## MoLaO4Br in #7
r2SCAN results
remark: signs depend on the cell's orientation
Pockels tensor component r51: 0.03 pm/V
Pockels tensor component r31: 0.02 pm/V
Pockels tensor component r11: -0.01 pm/V
Pockels tensor component r53: -0.01 pm/V

## BiS2 (bismuth sulfide) in #4
r2SCAN and r2SCAN+rVV10 results
remark: signs depend on the cell's orientation
Pockels tensor component r22: -4.50 pm/V
Pockels tensor component r61: -4.26 pm/V
Pockels tensor component r43: -1.94 pm/V
Pockels tensor component r12: -1.79 pm/V
Pockels tensor component r32: -1.52 pm/V
Pockels tensor component r52: -0.01 pm/V